Computed values

According to DFT (r2SCAN), Y2MnRe3Al4C2 (No. 69) (constrained to the Y2MnFe3Al4C2 lattice) (remark: without LO-TO splitting) has a highest zone-center phonon frequency of 1073 cm⁻¹.

According to MACE-MPA-0 (machine-learned potential), sodium bismuth indium telluride (Na2BiInTe4) (No. 10) (remark: without LO-TO splitting) has a highest zone-center phonon frequency of 135 cm⁻¹.

According to rVV10, V2PtS4Se2 (No. 12) (remark: without LO-TO splitting) has a highest zone-center phonon frequency of 383 cm⁻¹.

At the vdW-DF-C09 level, RbCl2F (P4/mmm) (+1% uniaxial strain along [100], other dimensions held) (remark: without LO-TO splitting) shows a highest zone-center phonon frequency of 432 cm⁻¹.

At the DFT (r2SCAN) level, strontium scandium tantalum oxide (Sr2ScTaO6) (No. 123) (remark: without LO-TO splitting) shows a highest zone-center phonon frequency of 854 cm⁻¹.

At the DFT (r2SCAN) level, Sn4S2SeTe (No. 8) (remark: without LO-TO splitting) shows a highest zone-center phonon frequency of 219 cm⁻¹.

According to DFT (r2SCAN), Al3B2As5 (No. 119) (remark: without LO-TO splitting) has a highest zone-center phonon frequency of 614 cm⁻¹.

At the hybrid DFT (HSE06) level, lanthanum rhodium germanide (La2Rh3Ge) (No. 166) (remark: without LO-TO splitting) shows a highest zone-center phonon frequency of 250 cm⁻¹.